| Formula | Space group | Method | Result |
|---|---|---|---|
| KFeNbSe3 | P21/m | r²SCAN | closest Fe–Se contact distance 2.41 angstrom; closest Nb–Se contact distance 2.59 angstrom; closest K–Se contact distance 3.22 angstrom |
| HfMn$_3$Rh$_4$ | No. 229 | r²SCAN | closest Hf–Rh contact distance 2.68 angstrom; closest Mn–Rh contact distance 2.68 angstrom |
| BaPtIn$_2$Sn | No. 107 | r²SCAN | closest Pt–Sn contact distance 2.65 angstrom; closest Pt–In contact distance 2.71 angstrom; closest Ba–Sn contact distance 3.56 angstrom |
| TiFeAl$_2$ | No. 123 | r²SCAN | closest Fe–Al contact distance 2.62 angstrom; closest Ti–Ti contact distance 2.75 angstrom |
| AuTeSe | No. 156 | r²SCAN+rVV10 | closest Au–Se contact distance 2.71 angstrom; closest Au–Te contact distance 2.77 angstrom |
| C$_{10}$H$_8$Cl$_2$N$_2$O$_3$S$_2$Sb$_2$ | No. 2 | r²SCAN+rVV10 | closest H–C contact distance 1.08 angstrom; closest N–O contact distance 1.33 angstrom; closest N–C contact distance 1.35 angstrom; closest C–S contact distance 1.73 angstrom; closest Sb–O contact distance 1.94 angstrom; closest Sb–Cl contact distance 2.55 angstrom |
| C7H8N2OS | P21/c | r²SCAN+rVV10 | closest C–H contact distance 1.08 angstrom; closest C–O contact distance 1.22 angstrom; closest C–N contact distance 1.32 angstrom; closest C–S contact distance 1.77 angstrom |
| RbNaB2Cl8 | R-3m | r²SCAN+rVV10 | closest B–Cl contact distance 1.83 angstrom; closest Na–Cl contact distance 2.92 angstrom; closest Rb–Cl contact distance 3.59 angstrom |